compound; system; method; remark; result
SiF(ads) → F(ads) + Si(ads) on δ-Ni2Si(100) (Ni-terminated, cell axes b < a < c); -; RPBE//rev-vdW-DF2; "not checked against measurements; the surface itself rearranges"; energy of reaction with all species adsorbed separately 0.59 eV
hydroxylated β-Ga2O3(010) surface (5.8 terminal OH nm⁻², 5.8 bridging OH nm⁻²); reaction O-H* + TiCl4 → O-TiCl3* + HCl (first ligand exchange), 1.37 nm² cell; HSE06-D3(BJ)//r²SCAN+rVV10; "not checked against measurements; other bonds change too"; "reaction energy ΔE, separated reactants → separated products -1.11 eV; reaction energy from separated reactants to adsorbed products, before desorption -1.59 eV; energy needed to release the adsorbed product into the gas phase 0.48 eV"